Computed values

R3m-phase InGaZnO<sub>4</sub> doped on the Zn site at Ta/(Ta + Zn) = 25 at.% (3.1×10²¹ Ta atoms/cm³), crystal with Ga and Zn in separate layers, periodic array of neutral dopants, at the undoped r2SCAN lattice, site symmetry m, no spin-orbit coupling | r2SCAN (remark: not checked against measurements; another form is close in energy, and other methods may prefer it; the valence band edge is ill-defined) | mean energy of the lowest majority-spin Ta d level in the conduction band (above the valence band edge): 3.31 eV | bottom of the lowest majority-spin Ta d level in the conduction band (above the valence band edge): 3.14 eV | top of the lowest majority-spin Ta d level in the conduction band (above the valence band edge): 3.49 eV | fractional occupation of the lowest-energy majority-spin Ta d level in the CB: 100 % | share on Ta of the lowest majority-spin Ta d level in the conduction band: 70 %